Computed values

compound & space group & method & result \\
\hline
La2Ni4AsP3 & P-4m2 & r²SCAN & La 5d electron count per atom (filled states) 2.4; La 4f electron count per atom (filled states) 0.2; band center ε_4f − E$_{F}$ of occupied La states -2.15 eV; Ni 3d electron count per atom (filled states) 8.9; band center ε_3d − E$_{F}$ of occupied Ni states -2.21 eV; As 4s electron count per atom (filled states) 1.5 \\
NaTl$_{2}$BiF$_{6}$ & P2$_{1}$/c, monoclinic & r²SCAN & Bi 6p electron count per atom (filled states) 1.0; band center ε_6p − E$_{VBM}$ of occupied Bi states -3.98 eV; F 2p electron count per atom (filled states) 5.6; band center ε_2p − E$_{VBM}$ of occupied F states -2.60 eV \\
Sc$_{5}$Ga$_{2}$Si & I4/mcm, tetragonal & r²SCAN & Si 3p electron count per atom (filled states) 3.5; band center ε_3p − E$_{F}$ of occupied Si states -2.45 eV \\
CeNiSn & P6$_{3}$/mmc, hexagonal & r²SCAN & Sn 5s electron count per atom (filled states) 1.3; band center ε_5s − E$_{F}$ of occupied Sn states -7.47 eV; Sn 5p electron count per atom (filled states) 2.9; band center ε_5p − E$_{F}$ of occupied Sn states -2.12 eV \\
C-type RhP$_{3}$O$_{9}$ & - & r²SCAN & Rh 4d electron count per atom (filled states) 7.2; band center ε_4d − E$_{VBM}$ of occupied Rh states -1.98 eV; P 3p electron count per atom (filled states) 1.0; band center ε_3p − E$_{VBM}$ of occupied P states -7.05 eV; O 2p electron count per atom (filled states) 4.8; band center ε_2p − E$_{VBM}$ of occupied O states -4.60 eV \\
NaIn$_{2}$CrCl$_{6}$ & P2$_{1}$/c, monoclinic & r2SCAN+U+rVV10 & In 5s electron count per atom (filled states) 1.9; band center ε_5s − E$_{VBM}$ of occupied In states -1.77 eV; In 5p electron count per atom (filled states) 0.7; Cr 3d electron count per atom (filled states) 4.4; band center ε_3d − E$_{VBM}$ of occupied Cr states -3.05 eV; Cl 3p electron count per atom (filled states) 5.5 \\
La$_{3}$RhSn & Amm2, orthorhombic & r²SCAN & La 5d electron count per atom (filled states) 2.1; band center ε_5d − E$_{F}$ of occupied La states -1.83 eV; La 4f electron count per atom (filled states) 0.2; band center ε_4f − E$_{F}$ of occupied La states -1.69 eV; Rh 4d electron count per atom (filled states) 8.2; band center ε_4d − E$_{F}$ of occupied Rh states -2.90 eV \\
Y$_{2}$Cu$_{2}$Ga & Immm, orthorhombic & r²SCAN & Ga 4p electron count per atom (filled states) 2.8; band center ε_4p − E$_{F}$ of occupied Ga states -2.34 eV \\